formula	symmetry	system	theory	remark	surface energy [J/m2]
AlSc₅Mg₄(110) slab	P4/mmm, no. 123	9.9 Å thick	GGA-PBEsol	-	1.24
Zn₄Pt₅Fe(101) slab	P4/mmm, no. 123	11.1 Å thick	r²SCAN	-	1.92
Pb₄CaS₅(010) slab	Immm, no. 71	8.8 Å thick	HSE	doubtful: it includes the strain energy of another functional's geometry	0.28
PtMoTi₃(110) slab	Cmcm, no. 63	8.5 Å thick	EAM (force field)	-	1.84
pyrite PdN₂(110) slab	-	5.1 Å thick	GGA-PBEsol	-	-0.40
Pd₅Te(010) slab	C2/m, no. 12	7.9 Å thick	vdW-DF-cx	doubtful: it includes the strain energy of another functional's geometry	1.86
ScBaTe₃(001) slab	C2/m, no. 12	8.1 Å thick	HSE	doubtful: it includes the strain energy of another functional's geometry	0.39
TlI3	Pnma	(001) surface, 9.6 Å film	r²SCAN	-	0.08
Al₃B₂As₅(11-20) slab	R3m, no. 160	3.7 Å thick	r²SCAN	-	0.50
IrBaCsH₆(110) slab	F-43m, no. 216	5.8 Å thick	rSCAN	doubtful: it includes the strain energy of another functional's geometry	0.19
LuScO2	R-3m	(11-20) surface, 3.5 Å film	r²SCAN+rVV10	-	1.26
Nb2CrRuN2	P4mm	(110) surface, 8.5 Å film	GGA-PBEsol	-	1.99